Simulation summary

## Fe6Pt3PdNi2 (space group P4/mmm)
SevenNet-0 (machine-learned potential) results
K0: 183 GPa

## LaPtSbO6 (space group P-31c)
SevenNet-0 (machine-learned potential) results
K0: 121 GPa

## RaAgSF (space group P4/nmm)
DFT-PBEsol results
K0: 59 GPa

## TiCuAl2 (space group P4/mmm)
DFT-PBEsol results
K0: 126 GPa

## AgCu7 (space group P2/m)
EAM (force field) results
K0: 101 GPa

## TiTa3 (space group Fm-3m)
BEEF-vdW results
K0: 173 GPa

## InAl2P2Sb (space group Cm)
PET-OMAD-S (machine-learned potential) results
K0: 65 GPa

## Fe3As (space group Pm-3n)
DFT-PBEsol results
K0: 184 GPa

## TaCo3 (space group Pmmn)
DFT-r2SCAN results
K0: 215 GPa

## Ir2Pt3Cu2 (space group R3m)
PET-OMat-S (machine-learned potential) results
K0: 228 GPa

## Zr3PtNiCuAl3 (space group P-6)
EAM (force field) results
K0: 112 GPa

## Gd3TiO (space group P-4m2)
DFT-r2SCAN results
remark: doubtful
K0: 71 GPa